Calculated properties

Crystal, Case, Theory, Remark, Dissociation energy D_0 [eV]
the gas-phase dissociation Mo(CO)4(CNMe)⁺ → Mo(CO)3(CNMe)⁺ + CO, CNMe: methyl isocyanide, ωB97M-V//ωB97X-D3(BJ), not checked against measurements; far from the other functionals, 1.37